{"formula": "RuNiGe4", "sg": "R-3m", "case": "(11-20) surface plane, thickness t = 4.1 Å", "xc": "DFT-PBEsol", "average nearest-neighbour interatomic distance [Å]": 2.411, "extent of the slab's atomic coordinates along the surface normal [Å]": 2.009, "shortest interatomic distance d_min [Å]": 2.405}
{"formula": "SrRuO3 (SRO)", "sg": "Cmcm", "case": "neutral interstitial H (H_i), 30-site supercell", "xc": "DFT-PBE", "displacement d_max of the most displaced host atom [Å]": 0.190}
{"formula": "Li2Si", "sg": "R-3m", "xc": "DFT-PBEsol", "length of lattice vector a [Å]": 4.333, "cell parameter along the c axis [Å]": 18.43}
{"formula": "B3N2P", "sg": "P3m1", "xc": "DFT (r2SCAN)", "near-Fermi-level density of states (DOS, window half-width ≈ 0.4 eV) [states/eV per atom]": 0.022}
{"formula": "ordered In0.5Ga0.5Se", "sg": "P3m1", "case": "Zn replacing Ga (Zn_Ga) (site 1 of 2), 1 out of 8", "xc": "DFT (LDA)", "remark": "doubtful: it includes the strain energy of another functional's geometry", "energy of substitution [eV]": 0.38}
{"formula": "Pb2SeSO6", "sg": "Pm", "xc": "optB88-vdW", "K0 [GPa]": 57}
{"formula": "corundum-type rhodium(III) oxide", "case": "(0001) surface plane, thickness t = 4.7 Å", "xc": "WC", "specific surface energy [J/m2]": 1.47}
{"formula": "LiCd", "case": "(111)-oriented slab, ~8 Å thick", "xc": "DFT-PBEsol", "length of lattice vector a [Å]": 4.663, "average nearest-neighbour interatomic distance [Å]": 2.796}
{"formula": "Ga2NP", "sg": "P3m1", "case": "(11-20) surface plane, thickness t = 5.3 Å", "xc": "PBE+D3(BJ)", "ionisation energy [eV]": 5.37}
{"formula": "La2GaAl2As", "sg": "Imm2", "case": "(010) surface plane, thickness t = 8.7 Å", "xc": "DFT-PBE", "near-Fermi-level density of states (DOS, window half-width ≈ 0.2 eV) [states/eV per atom]": 0.560}
{"formula": "CsMnSb", "sg": "P4/nmm", "case": "Sn replacing Sb (Sn_Sb), 1 out of 8", "xc": "DFT-PBE", "remark": "doubtful", "total spin magnetic moment of the cell [μB]": 0.004, "maximum atom-resolved spin moment [μB]": 4.413}
{"formula": "TiSiC2", "sg": "R3m", "case": "(11-20) surface, 6.3 Å film", "xc": "DFT-PBEsol", "ionisation energy [eV]": 4.30}